1. NbSi15B8P8 (C2): r2SCANh highest magnetic moment on any atom 0.40 Bohr magnetons, magnetisation μ0M 0.00 T, lowest energy among non-FM spin configurations, referenced to FM -2 meV per magnetic atom
2. Mg2CdO3 (P-3m1): HSE06 hybrid DFT calculated energy band gap 3.65 eV
3. monoclinic GaO3Sc (C2/m): r2SCAN, without spin-orbit coupling, averaged at 300 K, over all directions avg. mh* 3.10 mₑ
4. monoclinic Bi7Ge8TaTe20 (Cm): r2SCAN+rVV10 highest magnetic moment on any atom 1.05 Bohr magnetons, magnetisation μ0M 0.02 T, lowest energy among non-FM spin configurations, referenced to FM 1 meV per magnetic atom
5. Tl2Hg3Se4 (C2/c): r2SCAN+rVV10 minimum anti-site pair energy 0.77 eV
6. tetragonal Co11Ga24Zn (I4/mmm): r2SCAN meta-GGA magnetic moment 0.00 Bohr magnetons per atom
7. PtIn17Se27 (R3): r2SCAN+rVV10 magnetic moment 0.00 Bohr magnetons per atom
8. tetragonal Au4Cr (I4/m): r2SCAN meta-GGA incompressibility 144 GPa